crystal & symmetry & case & functional & result \\
\hline
ScCd & Pm$\bar{3}$m & on the lattice of ScPt & DFT (PBEsol) & mean nearest-neighbour (NN) spacing 2.825 Å; average of the 8 shortest interatomic distances from the Cd site 2.825 Å \\
zinc metastannate (ZnSnO$_{3}$) & R32 & - & DFT (PBE) & reciprocal of the direction-averaged inverse hole effective mass 1.729 mₑ \\